DFT results

Calculations on tetragonal Cu2BaP2 in P4/nmm (biaxial ε_∥ = -1.5%, (001) plane) with PBEsol yield a mean atomic volume of 17 Å³/atom.